| formula | case | method | remark | electrostatic potential step (vacuum above minus below) [V] |
|---|---|---|---|---|
| single-layer SnSe<sub>2</sub> stacked on polar single-layer CuBiP<sub>2</sub>Se<sub>6</sub> | √3×√3 on 1×1, 30° twist, polar layer lattice-matched by strain, its polarization P directed toward SnSe<sub>2</sub>, contact at its Cu-side surface | optB86b-vdW | not checked against measurements | 0.088 |
| 1L-SnS<sub>2</sub> on polar 1L-Al<sub>2</sub>Se<sub>3</sub> (α-In<sub>2</sub>Se<sub>3</sub> type) | (1×1)/(1×1) heterostructure, polar layer lattice-matched by strain and polarized away from the SnS<sub>2</sub> on its six-coordinate side | HSE06-D3(BJ) on r2SCAN+rVV10 geometries | not checked against measurements | -2.070 |